Computed values

DD-PBE0 gives oxygen vacancy (V_O) in amorphous gallium zinc oxide with Ga:Zn = 1:1 (162-atom supercell, sample 2) (remark: a learned potential made the glass; not checked against measurements; corrected for the glass's own relaxation) a long-range diffusion barrier relative to the most stable site, q = +2 of 1.91 eV.